Simulation summary

MnSe (P63/mmc), lattice parameters set to MnTe values; GGA-PBEsol; nearest-neighbor distance averaged over all atoms 2.766 Å; mean distance d_avg of the 6 nearest atoms from the Se site 2.766 Å
Pb2CdSnTe4 (Cmmm); optB88-vdW; computed band gap Eg 0.0 eV
C7H10O5 (P21), under 6 GPa; DD-r²SCANH; computed smallest valence-to-conduction band gap at the same k-point 8.452 eV
Li3TaO4 (Pmn21); HSE; lattice parameter a 6.510 Å; unit-cell edge length b 5.608 Å; lattice parameter c 4.947 Å; calculated density 4.886 g cm⁻³; nearest-neighbor distance averaged over all atoms 1.894 Å; distance from tantalum to the closest atom in its first coordination shell 1.855 Å